DFT results

Formula, Space group, Case, Functional, Remark, Result
θ-Al2O3, C2/m, "Hf on Al's site next to Mg on Al's site, charge -1, spin 1/2, on the Al site with 6 O at a mean 1.93 Å and the Al site with 6 O at a mean 1.93 Å, about C1 symmetry, nucleus: O with 3 Al at 1.78 to 1.83 Å, 3.18 Å from the atom with the most spin", DD-PBE0 on HSE06 geometries, -, ¹⁷O isotropic hyperfine coupling constant -99.2 MHz; ¹⁷O anisotropic hfi parameter (A∥ − a)/2 -9.52 MHz; ¹⁷O quadrupole coupling constant 3.55 MHz; site spin magnetisation (Voronoi-cell integration) 0.080 electrons
hafnium silicate (HfSiO₄), I4₁/amd, "complex of substitutional F on the O site and substitutional Al on the Si site, charge -1, spin 1/2, about Cs symmetry, nucleus: O with 1 Si at 1.63 Å and 2 Hf at 2.11 to 2.25 Å, 4.35 Å from the atom with the most spin, mean of 2 alike", r²SCAN on HSE06 geometries, this charge is never the stable one; in a test radical the isotropic part was over 25% off the all-electron value, ¹⁷O isotropic hyperfine coupling constant -3.27 MHz; ¹⁷O anisotropic hfi parameter (A∥ − a)/2 -0.11 MHz
monoclinic ZrO2, P21/c, "C on O's site next to Y on Zr's site, charge +2, spin 1/2, on the O site with 3 Zr at a mean 2.09 Å, about C1 symmetry, nucleus: O with 1 C at 1.40 Å and 3 Zr at 2.24 to 2.57 Å, 1.4 Å from the atom with the most spin", DD-PBE0 on HSE06 geometries, -, ¹⁷O isotropic hyperfine coupling constant -8.13 MHz; ¹⁷O anisotropic hfi parameter (A∥ − a)/2 -13.7 MHz; ¹⁷O quadrupole coupling constant -7.51 MHz; site spin magnetisation (Voronoi-cell integration) 0.087 electrons
MgO, Fm-3m, "Li on Mg's site next to Ti on Mg's site, charge 0, spin 1/2, about Cs symmetry, nucleus: O with 1 Ti at 2.09 Å and 5 Mg at 2.12 to 2.13 Å, 2.09 Å from the atom with the most spin, mean of 2 alike", PBEsol on HSE06 geometries, -, ¹⁷O isotropic hyperfine coupling constant 2.13 MHz; ¹⁷O anisotropic hfi parameter (A∥ − a)/2 -4.37 MHz; ¹⁷O quadrupole coupling constant 0.87 MHz; site spin magnetisation (Voronoi-cell integration) 0.032 electrons
monoclinic hafnium oxide, P2₁/c, "complex of substitutional Y on the Hf site and substitutional Mg on the Hf site, charge 0, spin 1/2, about C1 symmetry, nucleus: O with 1 O at 1.32 Å, 1 Hf at 2.29 Å and 1 Mg at 2.30 Å, with the most spin", DD-PBE0 on HSE06 geometries, -, ¹⁷O isotropic hyperfine coupling constant -38.3 MHz; ¹⁷O anisotropic hfi parameter (A∥ − a)/2 -79.4 MHz; site spin magnetisation (Voronoi-cell integration) 0.442 electrons
low quartz (silica), -, "complex of K in an interstitial position and substitutional B on the Si site, charge +1, spin 1/2, about C1 symmetry, nucleus: O with 2 Si at 1.60 to 1.62 Å, 2.48 Å from the atom with the most spin", PBEsol on HSE06 geometries, -, ¹⁷O isotropic hyperfine coupling constant -9.30 MHz; ¹⁷O anisotropic hfi parameter (A∥ − a)/2 -18.3 MHz; ¹⁷O quadrupole coupling constant -4.22 MHz; site spin magnetisation (Voronoi-cell integration) 0.107 electrons
cassiterite (tin dioxide), -, "substitutional Mo on the Sn site, charge 0, spin 1, about C2h symmetry, nucleus: O with 1 Mo at 2.03 Å and 2 Sn at 2.07 to 2.08 Å, 2.03 Å from the atom with the most spin, mean of 2 alike", DFT-HSE06, -, ¹⁷O isotropic hyperfine coupling constant 2.03 MHz; ¹⁷O anisotropic hfi parameter (A∥ − a)/2 1.20 MHz; ¹⁷O quadrupole coupling constant 4.90 MHz; η_EFG 0.42; site spin magnetisation (Voronoi-cell integration) 0.046 electrons; l = 0 projected spin population in the atom's PAW sphere -0.001 electrons
hexagonal lanthanum oxide, -, "complex of substitutional Al on the La site and substitutional Al on the La site, charge +1, spin 1/2, about C1 symmetry, nucleus: O with 4 La at 2.37 to 2.48 Å, 2.96 Å from the atom with the most spin", DD-PBE0 on HSE06 geometries, -, ¹⁷O isotropic hyperfine coupling constant -2.98 MHz; ¹⁷O anisotropic hfi parameter (A∥ − a)/2 -4.50 MHz; ¹⁷O quadrupole coupling constant -0.68 MHz; site spin magnetisation (Voronoi-cell integration) 0.024 electrons
beta-gallium oxide, -, "complex of substitutional Zr on the Ga site and substitutional Li on the Ga site, charge +1, spin 1, on the Ga site with 4 O at a mean 1.84 Å and the Ga site with 6 O at a mean 2.00 Å, about C1 symmetry, nucleus: O with 3 Ga at 1.86 to 2.00 Å, 4.95 Å from the atom with the most spin", r²SCAN on HSE06 geometries, in a test radical the isotropic part was over 25% off the all-electron value, ¹⁷O isotropic hyperfine coupling constant -17.9 MHz; ¹⁷O anisotropic hfi parameter (A∥ − a)/2 -12.9 MHz
HZO (HfZrO₄), Pc, "complex of substitutional W on the Hf site and substitutional Ga on the Hf site, polar orthorhombic phase, Hf and Zr in alternate (001) planes, charge -1, spin 1, about C1 symmetry, nucleus: O with 1 W at 1.99 Å and 2 Zr at 2.03 to 2.14 Å, 1.99 Å from the atom with the most spin", r²SCAN on HSE06 geometries, in a test radical the isotropic part was over 25% off the all-electron value, ¹⁷O isotropic hyperfine coupling constant -1.96 MHz; ¹⁷O anisotropic hfi parameter (A∥ − a)/2 2.40 MHz
rutile (titanium dioxide), -, "substitutional Rh on the Ti site, charge 0, spin 1/2, about C2h symmetry, nucleus: O with 1 Rh at 1.95 Å and 2 Ti at 1.98 to 1.99 Å, 1.95 Å from the atom with the most spin, mean of 2 alike", DFT-HSE06, -, ¹⁷O isotropic hyperfine coupling constant -6.61 MHz; ¹⁷O anisotropic hfi parameter (A∥ − a)/2 -16.5 MHz; ¹⁷O quadrupole coupling constant -4.49 MHz; η_EFG 0.14; site spin magnetisation (Voronoi-cell integration) 0.096 electrons; l = 0 projected spin population in the atom's PAW sphere 0.001 electrons
zinc-blende GaAs, F-43m, "O on As's site next to interstitial H, charge +1, spin 1/2, about Cs symmetry, nucleus: O with 1 H at 0.99 Å and 2 Ga at 2.02 to 2.03 Å, part of the defect, 3.24 Å from the atom with the most spin", DFT-HSE06, this charge is never the stable one, ¹⁷O isotropic hyperfine coupling constant -91.9 MHz; ¹⁷O anisotropic hfi parameter (A∥ − a)/2 -9.48 MHz; ¹⁷O quadrupole coupling constant 7.02 MHz; η_EFG 0.36; site spin magnetisation (Voronoi-cell integration) 0.059 electrons; l = 0 projected spin population in the atom's PAW sphere 0.010 electrons
ZrSiO4, I41/amd, "P on Si's site next to a vacancy of Si, charge 0, spin 1/2, about Cs symmetry, nucleus: O with 1 O at 1.30 Å and 2 Zr at 2.15 to 2.85 Å, with the most spin, mean of 2 alike", DFT-HSE06, -, ¹⁷O isotropic hyperfine coupling constant -42.8 MHz; ¹⁷O anisotropic hfi parameter (A∥ − a)/2 -86.9 MHz; ¹⁷O quadrupole coupling constant -13.6 MHz; η_EFG 0.89; site spin magnetisation (Voronoi-cell integration) 0.500 electrons; l = 0 projected spin population in the atom's PAW sphere 0.008 electrons
alpha-quartz germanium dioxide, -, "complex of substitutional Si on the Ge site and substitutional F on the O site, charge 0, spin 1/2, about C1 symmetry, nucleus: O with 1 Si at 1.62 Å and 1 Ge at 1.75 Å, 3.49 Å from the atom with the most spin", PBEsol on HSE06 geometries, this charge is never the stable one, ¹⁷O isotropic hyperfine coupling constant -9.58 MHz; ¹⁷O anisotropic hfi parameter (A∥ − a)/2 -0.43 MHz; ¹⁷O quadrupole coupling constant -6.53 MHz; site spin magnetisation (Voronoi-cell integration) 0.009 electrons
cubic yttrium oxide, Ia3̄, "complex of substitutional Ge on the Y site and substitutional Ca on the Y site, charge +1, spin 1/2, on the Y site with 6 O at a mean 2.28 Å and the Y site with 6 O at a mean 2.28 Å, about C1 symmetry, nucleus: O with 1 Ge at 1.81 Å and 3 Y at 2.46 to 2.68 Å, 2.76 Å from the atom with the most spin", DD-PBE0 on HSE06 geometries, -, ¹⁷O isotropic hyperfine coupling constant -7.24 MHz; ¹⁷O anisotropic hfi parameter (A∥ − a)/2 -8.84 MHz; ¹⁷O quadrupole coupling constant -6.44 MHz; site spin magnetisation (Voronoi-cell integration) 0.047 electrons